{"formula": "WNiIr2", "sg": "I4/mmm, no. 139", "xc": "DFT (r2SCAN)", "average volume per atom [Å³ per atom]": 13.7}
{"formula": "CdGa2Se3S", "sg": "P1, no. 1", "xc": "r2SCAN+rVV10", "average volume per atom [Å³ per atom]": 24.7}